LDA run on In₂PBr (space group No. 187) finished: computed band-gap energy = 0.5 eV
PET-OMAD-S+D3(BJ) (machine-learned potential) run on BiSb₃Se₃Te₃ (space group No. 160) finished: enthalpy of formation = -0.2 eV/atom
LDA run on GaInAsSb (space group No. 156) finished: enthalpy of formation = -0.1 eV/atom
GGA-PBE run on TaYO₄ (space group No. 115) finished: length of lattice vector a = 3.589 Å, c-axis length = 5.438 Å, mass per unit volume = 7.914 g/cm³, ⟨dNN⟩ = 2.103 Å, shortest distance between tantalum and a neighbouring atom = 2.024 Å; vs experiment: TaYO4 (phase not stated): density 7.5 g/cm³ (Nb-activated phosphor)